chalcopyrite cadmium tin arsenide(110), 4.3 Å slab
functional: DFT-PBEsol
surface energy: 0.47 J/m2

HgPb₃SeTe₃(010) (space group Amm2, orthorhombic), 18.2 Å slab
functional: MACE-MPA-0 (machine-learned potential)
surface energy: 0.18 J/m2